{"compound": "gaseous GaBr2(PMe3)", "system": "name: dibromo(trimethylphosphine)gallium", "method": "ωB97M-V//ωB97X-D3(BJ)", "remark": "not checked against measurements", "adiabatic ionization energy [eV]": 5.95}
{"compound": "gaseous CH2FCHF", "system": "name: 1,2-difluoroethyl radical", "method": "ωB97M-V//ωB97X-D3(BJ)", "adiabatic ionization energy [eV]": 8.40}
{"compound": "gaseous SeH(OiPr)", "system": "name: hydrido(isopropoxo)selenium", "method": "r2SCAN-D4//ωB97X-D3(BJ)", "remark": "not checked against measurements; the ion is at best metastable", "adiabatic ionization energy [eV]": 8.19}
{"compound": "gaseous BFCl", "system": "name: chlorofluoroboron", "method": "PBE0-D3(BJ)//ωB97X-D3(BJ)", "adiabatic ionization energy [eV]": 7.97}
{"compound": "gaseous C9H13 (SMILES CC1=C(C)C(C)=C(C)[CH]1)", "method": "ωB97M-V//ωB97X-D3(BJ)", "remark": "not checked against measurements; a ground state's spin is unsure", "adiabatic ionization energy [eV]": 7.14}
{"compound": "gaseous SiOF", "system": "name: fluorooxosilicon", "method": "B2GP-PLYP-D3(BJ)//ωB97X-D3(BJ)", "adiabatic ionization energy [eV]": 10.02}
{"compound": "gaseous BH2(NMe2)", "system": "name: (dimethylamino)borane", "method": "ωB97M-V//ωB97X-D3(BJ)", "remark": "not checked against measurements", "adiabatic ionization energy [eV]": 9.16}
{"compound": "gaseous Ti(SiH3)Cl2", "system": "name: dichloro(silyl)titanium", "method": "ωB97M-V//ωB97X-D3(BJ)", "remark": "not checked against measurements", "adiabatic ionization energy (rearranged cation) [eV]": 7.57}